Computed values

## 4H-silicon carbide, magnesium-vacancy pair (Mg_Si–V_C), 4H polytype, charge +1, spin 1/2, on the hexagonal site of Si and the quasi-cubic site of C, about C1 symmetry, nucleus: C with 4 Si at 1.88 to 1.89 Å, 2.91 Å from the atom with the most spin, the highest in isotropic coupling's size of 3 such
HSE06 results
isotropic ¹³C hyperfine coupling a: 13.1 MHz
axial ¹³C hyperfine coupling b (A∥ = a + 2b): 6.00 MHz
net spin on the atom (in its Voronoi cell): 0.054 electrons
net s spin on the atom (in its PAW sphere): 0.003 electrons
net p spin on the atom (in its PAW sphere): 0.032 electrons

## β-gallium oxide (C2/m, no. 12), carbon at an interstitial site (C_i), charge +3, spin 1/2, about Cs symmetry, nucleus: C with 3 O at 1.35 to 1.37 Å, part of the defect and with the most spin
r²SCAN on HSE06 geometries results
remark: this charge is never the stable one; in a test radical the isotropic part was over 25% off the all-electron value
isotropic ¹³C hyperfine coupling a: 380 MHz
axial ¹³C hyperfine coupling b (A∥ = a + 2b): 66.3 MHz

## β-silicon nitride (P63/m, no. 176), carbon-phosphorus pair (C_Si–P_Si), charge 0, spin 1/2, about C1 symmetry, nucleus: C with 3 N at 1.44 to 1.46 Å, part of the defect and with the most spin
r²SCAN on HSE06 geometries results
remark: in a test radical the isotropic part was over 25% off the all-electron value
isotropic ¹³C hyperfine coupling a: 229 MHz
axial ¹³C hyperfine coupling b (A∥ = a + 2b): 82.8 MHz

## cubic diamond (carbon), oxygen-vacancy complex (O_C–V_C), charge -2, spin 1, about Cs symmetry, nucleus: C with 4 C at 1.54 to 1.55 Å, 4.42 Å from the atom with the most spin, mean of 2 alike
r²SCAN on HSE06 geometries results
remark: in a test radical the isotropic part was over 25% off the all-electron value
isotropic ¹³C hyperfine coupling a: 15.0 MHz
axial ¹³C hyperfine coupling b (A∥ = a + 2b): 1.77 MHz

## boron nitride (F-43m, no. 216), substitutional carbon on the boron site (C_B), charge 0, spin 1/2, about C3v symmetry, nucleus: C with 3 N at 1.46 Å, part of the defect and with the most spin
PBEsol on HSE06 geometries results
remark: this charge is never the stable one
isotropic ¹³C hyperfine coupling a: 126 MHz
axial ¹³C hyperfine coupling b (A∥ = a + 2b): 57.4 MHz
net spin on the atom (in its Voronoi cell): 0.443 electrons

## α-quartz SiO2 (P3221), C on Si's site next to interstitial O, charge +1, spin 1/2, about C1 symmetry, nucleus: C with 3 O at 1.27 to 1.28 Å, part of the defect, 3.01 Å from the atom with the most spin
DD-PBE0 on HSE06 geometries results
isotropic ¹³C hyperfine coupling a: 0.02 MHz
axial ¹³C hyperfine coupling b (A∥ = a + 2b): 0.68 MHz
net spin on the atom (in its Voronoi cell): -0.001 electrons

## disilicon dinitride oxide (Cmc21, no. 36), carbon-vacancy pair (C_N–V_O), charge +2, spin 1/2, about C1 symmetry, nucleus: C with 3 Si at 1.80 to 1.81 Å, part of the defect and with the most spin
PBEsol on HSE06 geometries results
isotropic ¹³C hyperfine coupling a: 48.3 MHz
axial ¹³C hyperfine coupling b (A∥ = a + 2b): 61.5 MHz
net spin on the atom (in its Voronoi cell): 0.733 electrons

## diamond cubic Si (Fd-3m), C on Si's site next to N on Si's site, charge 0, spin 1/2, about C3v symmetry, nucleus: C with 3 Si at 1.90 Å, part of the defect and with the most spin
r²SCAN on HSE06 geometries results
remark: sensitive to the k-mesh; rough, as it's sensitive to the k-mesh; in a test radical the isotropic part was over 25% off the all-electron value
isotropic ¹³C hyperfine coupling a: 91.8 MHz
axial ¹³C hyperfine coupling b (A∥ = a + 2b): 41.7 MHz